First-principles data

Compound & Space group & Method & Result \\
\hline
B$_{4}$Co$_{4}$Ni$_{3}$Pt & Amm2, orthorhombic & PBEsol & crystal density 10.12 g cm⁻³; average nearest-neighbor distance 2.087 Å; lattice parameter a 4.266 Å; cell parameter along the b axis 7.090 Å; cell parameter along the c axis 7.054 Å; average distance from Ni to its 15 nearest neighbors 2.471 Å \\
Ag$_{6}$CdLi$_{5}$Sn$_{4}$ & Fmm2, orthorhombic & PBE & formation enthalpy -0.2 eV per atom \\